DFT results

hexagonal La2O3 [P-3m1], O–Zr complex (O_i–Zr_La), charge state -1 by r2SCAN (remark: such values missed their lab check, which had only other elements) => ΔEB(La 3d) relative to the perfect crystal (initial state, mean of 3 atoms 3.2 Å from the defect centre) 0.20 eV, ΔEB(La 3d) relative to the perfect crystal (initial state, mean of 3 atoms 4.5 Å from the defect centre) -0.11 eV, ΔEB(La 3d) relative to the perfect crystal (initial state, mean of 3 atoms 5.2 Å from the defect centre) -0.47 eV, initial-state La 3d BE shift vs. pristine bulk (one atom, 5.6 Å from defect center) -0.44 eV